Simulation summary

RPBE-D3//r²SCAN+rVV10 gives MoCl5 on fluorinated m-ZrO2(-111), surface F density 18.0 × 10¹⁴ cm⁻² (not dissociated, surface concentration 0.75E14 cm-2) (remark: not checked against measurements; the surface is metastable, as it has a lower form; a bond of the surface opens) an E_ads (negative for stable adsorption) of -0.32 eV.